Si(111), with one F on each top Si atom, etch step (*Si)SiF3 + Br(g) → *Si• + SiBrF3(g) (Br• breaking the last Si-Si back bond; once the site has reacted with 2 F2), 1.15 nm² cell | rev-vdW-DF2//r2SCAN+rVV10 (remark: not checked against measurements; an adsorbed atom starts beneath the surface) | desorption energy of the gaseous product 0.32 eV
α-cristobalite SiO2(101) with 4.9 × 10¹⁴ NH2 cm⁻², etch step (*O)3SiF + HF(g) + HF(g) → (*O)2SiF2 + *OH + HF(g) (HF breaking the Si-O back bond, with a second HF as the proton's relay), A_cell = 1.63 nm² | HSE06-D3(BJ)//r2SCAN+rVV10 (remark: not checked against measurements; a better way to the gas may need less; the surface is metastable, as it has a lower form) | desorption energy of the gaseous product 0.56 eV
β-Si3N4 (0001) slab with 6.0 surface NH2 and 6.0 surface NH per square nanometer, etch step (*N)2SiF2 + HF(g) + H2O(g) → (*N)SiF3 + *NH + H2O(g) (HF breaking the Si-N back bond, with H2O as the proton's relay; once the site has reacted with 1 HF; the site also has a dative bond to *NH2), 1.50 nm² slab cell | RPBE//r2SCAN+rVV10 (remark: not checked against measurements; a better way to the gas may need less) | desorption energy of the gaseous product 0.12 eV